Computed values

Calculations on Mo3Ir [Pm-3n] with DFT-r2SCAN yield a formation energy of -0.10 eV/atom.
With r2SCAN+U, we obtain for Pb2FeNbO6 [Amm2] a formation energy of -2.05 eV/atom.
Calculations on CsNa4Au [I4/mcm] with DFT-r2SCAN yield a density of 2.69 g/cm³, an energy above competing phases of 20 meV/atom, a cohesive energy of 1.52 eV/atom and a states at Fermi level of 0.39 per eV per atom.
With DFT-PBE, we obtain for KCuH2 [I4/mcm] a calculated band gap of 0.66 eV.